Cu cluster of 5 atoms on the hydroxylated α-Al2O3(0001) surface, with 15.3 bridging OH per nm², lowest-energy geometry found, no chemical reaction with the support by DFT (PBEsol) (remark: the same calculation in r2SCAN+rVV10 missed its lab check) → binding energy per atom against isolated adatoms (positive if bound) 1.38 eV, energy to detach one atom as an isolated adatom 1.70 eV, energy per atom relative to the bulk metal 1.75 eV, binding energy per atom against free atoms (positive if bound) 2.32 eV, energy to split into adsorbed clusters of 3 and 2 atoms 1.82 eV
a 2-atom Co cluster on bare cubic TaN(100), distorted, lowest form found, unreacted with the surface by DFT (PBEsol) (remark: the same calculation in r2SCAN+rVV10 missed its lab check; a soft, vacancy-free slab, unlike the real crystal) → binding energy per atom against isolated adatoms (positive if bound) 0.41 eV, energy to detach one atom as an isolated adatom 0.82 eV, energy per atom relative to the bulk metal 1.51 eV, binding energy per atom against free atoms (positive if bound) 4.31 eV
a 4-atom Ni cluster on monolayer WS2, lowest form found, unreacted with the surface by HSE06+D3(BJ)//r2SCAN+rVV10 (remark: the same calculation in r2SCAN+rVV10 missed its lab check; the program warned about an electronic state) → binding energy per atom against isolated adatoms (positive if bound) 0.12 eV
6-atom Sn nucleus on a Ta(110) substrate, lowest-energy geometry found, no chemical reaction with the support by DFT (PBEsol) (remark: the same calculation in r2SCAN+rVV10 missed its lab check) → binding energy per atom against isolated adatoms (positive if bound) 0.35 eV, energy to detach one atom as an isolated adatom 0.44 eV, energy to split into adsorbed clusters of 4 and 2 atoms 0.28 eV, energy to split into adsorbed clusters of 3 and 3 atoms 0.46 eV
2-atom Ta nucleus on a Co(0001) substrate, lowest-energy geometry found, no chemical reaction with the support by RPBE (remark: the same calculation in r2SCAN+rVV10 missed its lab check) → binding energy per atom against isolated adatoms (positive if bound) 0.00 eV, energy to detach one atom as an isolated adatom 0.00 eV, energy per atom relative to the bulk metal 1.47 eV, binding energy per atom against free atoms (positive if bound) 6.01 eV
3-atom Zn nucleus on a Ru(0001) substrate, lowest-energy geometry found, no chemical reaction with the support by DFT (PBEsol) (remark: the same calculation in r2SCAN+rVV10 missed its lab check) → binding energy per atom against isolated adatoms (positive if bound) 0.06 eV, energy to detach one atom as an isolated adatom 0.16 eV, energy per atom relative to the bulk metal -0.45 eV, binding energy per atom against free atoms (positive if bound) 2.03 eV
2-atom Mo cluster on chlorinated monoclinic HfO2(-111), with 2.3 terminal Cl and 6.9 bridging Cl per nm², lowest-energy structure found, surface reactions included by rev-vdW-DF2 (remark: the same calculation in r2SCAN+rVV10 missed its lab check; may include a change of the surface itself; it reacts with the surface, and a lower structure may well be missing) → binding energy per atom against isolated adatoms (positive if bound) 1.38 eV, energy per atom relative to the bulk metal 2.95 eV, binding energy per atom against free atoms (positive if bound) 3.81 eV
4-atom Sb cluster on CH3-terminated Si(111), with one CH3 per top-layer Si atom, lowest-energy geometry found, no chemical reaction with the support by DFT (PBEsol) (remark: the same calculation in r2SCAN+rVV10 missed its lab check) → binding energy per atom against isolated adatoms (positive if bound) 2.60 eV, binding energy per atom against free atoms (positive if bound) 2.65 eV, energy to split into adsorbed clusters of 2 and 2 atoms 3.44 eV
6-atom Cu cluster on bare β-Si3N4(0001), lowest-energy geometry found, no chemical reaction with the support by DFT (PBEsol) (remark: the same calculation in r2SCAN+rVV10 missed its lab check; the surface is metastable, as it has a lower form) → binding energy per atom against isolated adatoms (positive if bound) 0.22 eV, energy per atom relative to the bulk metal 0.25 eV, binding energy per atom against free atoms (positive if bound) 3.82 eV, energy to split into adsorbed clusters of 4 and 2 atoms 0.28 eV, energy to split into adsorbed clusters of 3 and 3 atoms 0.77 eV
a 2-atom Al cluster on bare MgO(100), lowest form found, unreacted with the surface by rev-vdW-DF2 (remark: the same calculation in r2SCAN+rVV10 missed its lab check) → binding energy per atom against isolated adatoms (positive if bound) 0.60 eV, energy to detach one atom as an isolated adatom 1.20 eV, energy per atom relative to the bulk metal 1.50 eV, binding energy per atom against free atoms (positive if bound) 1.84 eV
W4/W(110), lowest-energy geometry found, no chemical reaction with the support by RPBE (remark: the same calculation in r2SCAN+rVV10 missed its lab check) → binding energy per atom against isolated adatoms (positive if bound) 0.36 eV, energy to detach one atom as an isolated adatom 0.83 eV, energy per atom relative to the bulk metal 0.87 eV, binding energy per atom against free atoms (positive if bound) 6.79 eV, energy to split into adsorbed clusters of 2 and 2 atoms 1.02 eV
Mo_6 on the (101) surface of α-cristobalite SiO2 bearing 4.9 F atoms per nm², lowest-energy geometry found, no chemical reaction with the support by DFT (PBEsol) (remark: the same calculation in r2SCAN+rVV10 missed its lab check; rests on an intact structure that is metastable against reacting with the surface) → binding energy per atom against isolated adatoms (positive if bound) 4.10 eV, energy to detach one atom as an isolated adatom 5.48 eV, energy per atom relative to the bulk metal 2.97 eV, binding energy per atom against free atoms (positive if bound) 4.15 eV, energy to split into adsorbed clusters of 4 and 2 atoms 6.01 eV, energy to split into adsorbed clusters of 3 and 3 atoms 7.42 eV
Ru_4 cluster on the clean RuO2(110) surface, lowest-energy geometry found, no chemical reaction with the support by RPBE (remark: the same calculation in r2SCAN+rVV10 missed its lab check; the slab's magnetism may be an artefact) → binding energy per atom against isolated adatoms (positive if bound) 1.29 eV, energy per atom relative to the bulk metal 1.67 eV, binding energy per atom against free atoms (positive if bound) 4.31 eV
Pd_6 cluster on the clean AlN(10-10) surface, lowest-energy geometry found, no chemical reaction with the support by rev-vdW-DF2 (remark: the same calculation in r2SCAN+rVV10 missed its lab check; a larger cell may hold a lower, longer shape) → binding energy per atom against isolated adatoms (positive if bound) 0.51 eV, energy to detach one atom as an isolated adatom 0.83 eV, energy per atom relative to the bulk metal 0.68 eV, binding energy per atom against free atoms (positive if bound) 3.34 eV, energy to split into adsorbed clusters of 4 and 2 atoms 1.41 eV, energy to split into adsorbed clusters of 3 and 3 atoms 1.76 eV
adsorbed iron cluster of 6 atoms on single-layer WSe2, lowest-energy geometry found, no chemical reaction with the support by r2SCAN+rVV10 (remark: this method missed its lab check; a much lower form may have been missed) → binding energy per atom against isolated adatoms (positive if bound) 1.46 eV, energy to detach one atom as an isolated adatom 2.26 eV, energy per atom relative to the bulk metal 2.15 eV, binding energy per atom against free atoms (positive if bound) 2.73 eV, energy to split into adsorbed clusters of 3 and 3 atoms 4.07 eV
4-atom Sn nucleus on a Cu(111) substrate, lowest-energy geometry found, no chemical reaction with the support by r2SCAN+rVV10 (remark: this method missed its lab check; a larger cell may hold a lower, longer shape) → binding energy per atom against isolated adatoms (positive if bound) 0.36 eV, energy to detach one atom as an isolated adatom 0.58 eV, binding energy per atom against free atoms (positive if bound) 3.97 eV, energy to split into adsorbed clusters of 2 and 2 atoms 0.72 eV
a 4-atom Al cluster on bare Ge(100), with buckled dimers (p(2×2)), lowest form found, unreacted with the surface by rev-vdW-DF2 (remark: the same calculation in r2SCAN+rVV10 missed its lab check) → binding energy per atom against isolated adatoms (positive if bound) 0.48 eV, energy per atom relative to the bulk metal 0.23 eV, binding energy per atom against free atoms (positive if bound) 3.11 eV, energy to split into adsorbed clusters of 2 and 2 atoms -0.57 eV
adsorbed tungsten cluster of 6 atoms on single-layer MoSe2, lowest-energy geometry found, no chemical reaction with the support by HSE06+D3(BJ)//r2SCAN+rVV10 (remark: the same calculation in r2SCAN+rVV10 missed its lab check; rests on an intact structure that is metastable against reacting with the surface) → binding energy per atom against isolated adatoms (positive if bound) 3.11 eV, energy to split into adsorbed clusters of 4 and 2 atoms 6.20 eV
Al6 adsorbed on single-layer 1T-PtSe2, lowest-energy geometry found, no chemical reaction with the support by r2SCAN+rVV10 (remark: this method missed its lab check; a larger cell may hold a lower, longer shape; rests on an intact structure that is metastable against reacting with the surface) → binding energy per atom against isolated adatoms (positive if bound) 0.58 eV, energy to detach one atom as an isolated adatom 0.92 eV, energy per atom relative to the bulk metal 1.14 eV, binding energy per atom against free atoms (positive if bound) 2.60 eV, energy to split into adsorbed clusters of 4 and 2 atoms 1.42 eV, energy to split into adsorbed clusters of 3 and 3 atoms 1.50 eV
cluster of 2 Rh atoms on TiN(111) where the next N layer is replaced in full by O, lowest-energy geometry found, no chemical reaction with the support by r2SCAN+rVV10 (remark: this method missed its lab check; rests on an intact structure that is metastable against reacting with the surface; an idealized termination) → binding energy per atom against isolated adatoms (positive if bound) 0.19 eV, energy to detach one atom as an isolated adatom 0.39 eV, energy per atom relative to the bulk metal 3.27 eV, binding energy per atom against free atoms (positive if bound) 2.52 eV
a 3-atom Ta cluster on a free monolayer of MoS2, with one top S in 16 missing, lowest form found, unreacted with the surface by rev-vdW-DF2 (remark: the same calculation in r2SCAN+rVV10 missed its lab check; each separated part has a vacancy of its own; rests on an intact structure that is metastable against reacting with the surface; the flat form isn't level) → binding energy per atom against isolated adatoms (positive if bound) -0.33 eV
a 3-atom Ru cluster on graphene, lowest form found, unreacted with the surface by rev-vdW-DF2 (remark: the same calculation in r2SCAN+rVV10 missed its lab check) → binding energy per atom against isolated adatoms (positive if bound) 1.53 eV, energy to detach one atom as an isolated adatom 2.80 eV, energy per atom relative to the bulk metal 3.80 eV, binding energy per atom against free atoms (positive if bound) 3.36 eV
a 4-atom Ti cluster on Ir(111), lowest form found, unreacted with the surface by DFT (PBEsol) (remark: the same calculation in r2SCAN+rVV10 missed its lab check) → binding energy per atom against isolated adatoms (positive if bound) -0.40 eV, energy to detach one atom as an isolated adatom -0.68 eV, energy per atom relative to the bulk metal -0.96 eV, binding energy per atom against free atoms (positive if bound) 6.78 eV, energy to split into adsorbed clusters of 2 and 2 atoms -0.75 eV
6-atom Co cluster on bare β-Mo2N(001), lowest-energy geometry found, no chemical reaction with the support by RPBE (remark: the same calculation in r2SCAN+rVV10 missed its lab check; a cluster changed between flat and heaped in this method; the flat form isn't level) → binding energy per atom against isolated adatoms (positive if bound) 0.33 eV, energy per atom relative to the bulk metal 0.84 eV, binding energy per atom against free atoms (positive if bound) 3.52 eV